Relaxed structures from a DFT study of the aqueous half-reaction [CuF2(H2O)4]⁺ + e⁻ ⇌ [CuF2(H2O)4]

They can include metastable forms and fragments. Learned potentials proposed many of the starting structures.

A dissolved species (1 Cu, 2 F, 8 H and 4 O atoms, charge +1, singlet), relaxed in B3LYP-D4 in a continuum of water:
15
pbc="F F F"
Cu 0.575 0.035 0.212
F 1.337 1.034 1.466
F 2.168 -0.543 -0.314
O -1.14 0.653 0.789
O 0.575 1.824 -1.348
O -0.229 -1.07 -1.107
O 0.279 -1.767 1.735
H -1.786 -0.081 0.819
H -1.494 1.303 0.149
H 0.024 1.766 -2.146
H 0.434 2.724 -1.014
H -0.853 -0.569 -1.671
H 0.465 -1.414 -1.706
H -0.409 -2.41 1.501
H 0.054 -1.485 2.636

A dissolved species (1 Cu, 2 F, 6 H and 3 O atoms, charge +1, singlet), relaxed in B3LYP-D4 in a continuum of water:
12
pbc="F F F"
Cu 0.248 -0.787 -0.361
F 0.08 -2.346 0.454
F -0.643 -1.377 -1.766
O 0.697 0.765 -1.348
O -1.529 0.239 0.646
O 1.425 -0.249 1.019
H 1.309 -0.832 1.797
H -1.313 0.933 1.29
H 0.216 0.749 -2.202
H -2.158 0.655 0.034
H 1.254 0.663 1.332
H 0.413 1.585 -0.894

A dissolved species (1 Cu, 2 F, 4 H and 2 O atoms, charge +1, singlet), relaxed in B3LYP-D4 in a continuum of water:
9
pbc="F F F"
Cu 0.628 -0.041 0.288
F 1.377 0.751 1.661
F 2.188 -0.597 -0.288
O -0.174 -0.96 -1.132
O -1.043 0.483 0.949
H -1.649 0.863 0.277
H -0.89 -0.473 -1.593
H -0.935 1.162 1.648
H 0.497 -1.187 -1.81

A dissolved species (1 Cu, 2 F, 6 H and 3 O atoms, charge +1, singlet), relaxed in B3LYP-D4 in a continuum of water:
12
pbc="F F F"
Cu -0.211 -0.273 0.843
F -1.392 -1.566 1.073
F -1.053 0.758 2.005
O 0.846 -1.481 -0.16
O 1.195 0.99 0.808
O -1.176 0.628 -1.029
H 0.88 1.846 1.164
H -1.411 -0.011 -1.721
H 0.313 -2.27 -0.387
H 1.519 1.171 -0.099
H -0.658 1.31 -1.486
H 1.149 -1.101 -1.011

A dissolved species (1 Cu, 2 F, 8 H and 4 O atoms, charge +1, triplet), relaxed in B3LYP-D4 in a continuum of water:
15
pbc="F F F"
Cu 0.384 0.055 -0.258
F 2.035 -0.825 -0.236
F 0.846 1.166 -1.693
O -0.323 -1.297 -1.578
O -0.29 -1.181 1.22
O -1.402 1.022 -0.105
O 1.142 1.394 1.048
H -1.297 -1.27 -1.623
H -0.018 -1.027 -2.465
H 0.405 -1.834 1.422
H -0.46 -0.717 2.06
H -2.163 0.413 -0.079
H -1.54 1.581 -0.891
H 2.039 1.097 1.292
H 0.64 1.424 1.884

A dissolved species (1 Cu, 2 F, 8 H and 4 O atoms, charge +1, triplet), relaxed in B3LYP-D4 in a continuum of water:
15
pbc="F F F"
Cu -0.115 0.463 0.011
F 0.32 1.861 1.177
F -1.183 1.533 -1.093
O 0.899 -0.838 1.208
O -0.404 -1.102 -1.263
O 1.524 0.922 -1.075
O -1.76 0.041 1.099
H 1.685 -1.215 0.773
H 1.239 -0.348 1.979
H -1.08 -0.861 -1.923
H -0.741 -1.904 -0.824
H 2.101 0.147 -1.211
H 2.06 1.562 -0.57
H -2.48 0.612 0.77
H -2.063 -0.873 0.942

A dissolved species (1 Cu, 2 F, 8 H and 4 O atoms, charge +1, triplet), relaxed in B3LYP-D4 in a continuum of water:
15
pbc="F F F"
Cu -0.144 0.46 0.003
F -0.004 1.811 1.288
F -1.084 1.516 -1.226
O 0.773 -0.852 1.273
O -0.146 -1.048 -1.364
O 1.622 1.075 -0.76
O -1.89 -0.125 0.824
H 0.858 -0.427 2.146
H 1.686 -1.052 0.997
H -0.422 -1.903 -0.987
H -0.788 -0.85 -2.07
H 2.156 0.329 -1.091
H 2.153 1.489 -0.056
H -2.571 0.536 0.596
H -2.2 -0.96 0.427

A dissolved species with 12 outer waters (1 Cu, 2 F, 32 H and 16 O atoms, charge +1, triplet), relaxed in B3LYP-D4 in a continuum of water:
51
pbc="F F F"
Cu -0.02 0.484 -0.124
F 0.447 2.17 0.824
F -1.058 1.592 -1.349
O 1.057 -0.614 1.182
O -0.517 -1.222 -1.12
O 1.97 0.835 -1.464
O -1.909 0.028 1.272
H 1.003 -0.265 2.117
H 2.02 -0.561 0.958
H -0.668 -1.92 -0.427
H -1.378 -1.145 -1.614
H 1.869 0.227 -2.23
H 2.705 0.487 -0.913
H -2.712 0.133 0.7
H -1.804 -0.935 1.394
O -0.85 -2.682 1.103
H -0.818 -3.66 1.232
H 0.002 -2.324 1.41
O -0.137 3.712 -0.483
H -0.622 2.91 -0.918
H 0.841 3.678 -0.91
O 1.016 0.391 3.666
H 1.107 -0.246 4.39
H 0.106 0.781 3.753
O 2.783 2.08 2.227
H 2.355 1.538 2.922
H 2.026 2.281 1.637
O -1.475 1.43 3.56
H -1.743 0.928 2.749
H -2.095 1.153 4.251
O -4.001 0.321 -0.44
H -4.811 -0.156 -0.205
H -3.663 -0.125 -1.25
O -2.762 -0.901 -2.593
H -2.29 -0.33 -3.252
H -3.113 -1.659 -3.084
O 3.617 0.067 0.593
H 3.514 0.824 1.226
H 4.462 -0.362 0.793
O 2.143 3.488 -1.494
H 2.193 3.869 -2.384
H 2.158 2.496 -1.612
O 1.102 -0.951 -3.359
H 1.559 -1.683 -3.8
H 0.597 -1.346 -2.616
O -1.083 0.786 -3.919
H -1.021 1.201 -3.03
H -0.302 0.196 -3.948
O -0.884 -5.415 1.41
H -0.236 -5.876 0.853
H -0.68 -5.71 2.312

A dissolved species with 12 outer waters (1 Cu, 2 F, 32 H and 16 O atoms, charge +1, triplet), relaxed in B3LYP-D4 in a continuum of water:
51
pbc="F F F"
Cu 0.269 1.078 0.442
F 0.544 2.399 1.836
F -0.482 2.382 -0.72
O 1.148 -0.251 1.65
O 0.035 -0.286 -0.988
O 2.115 1.526 -0.296
O -1.562 0.731 1.153
H 0.647 -0.485 2.481
H 1.453 -1.102 1.233
H -0.225 -1.182 -0.604
H -0.716 -0.062 -1.628
H 2.511 0.724 -0.723
H 2.696 1.782 0.473
H -2.252 0.88 0.43
H -1.694 -0.209 1.463
O -1.937 -0.062 -2.676
H -1.604 0.321 -3.528
H -2.028 -1.039 -2.785
O -1.885 -1.751 2.131
H -2.77 -2.004 2.433
H -1.348 -1.566 2.94
O -2.055 -2.794 -2.476
H -1.505 -2.868 -1.664
H -1.597 -3.33 -3.141
O -3.386 1.099 -0.703
H -2.968 0.689 -1.501
H -4.185 0.578 -0.532
O 2.678 -0.795 -1.589
H 3.127 -0.864 -2.445
H 1.718 -0.738 -1.778
O -0.863 1.232 -4.801
H -0.297 0.684 -5.365
H -0.239 1.761 -4.24
O -0.152 -0.767 3.934
H -0.341 0.181 4.177
H 0.374 -1.144 4.655
O 2.114 -2.49 0.494
H 2.525 -2.057 -0.289
H 2.827 -2.947 0.965
O -0.63 1.859 4.174
H -0.137 2.341 4.855
H -0.204 2.11 3.318
O 0.678 2.7 -3.089
H 0.283 2.567 -2.192
H 1.597 2.408 -3
O -0.586 -2.68 -0.085
H 0.332 -2.907 0.171
H -1.066 -2.487 0.755
O 3.212 2.479 1.948
H 3.576 1.819 2.558
H 2.255 2.533 2.169
